We ran Meep, on r²SCAN+rVV10 with the gap of HSE06 on LiInAlGeSb (R3m, #160) and found that its wire-grid extinction ratio at 365 nm is 52.5 dB and its wire-grid transmittance at 365 nm is 55 %.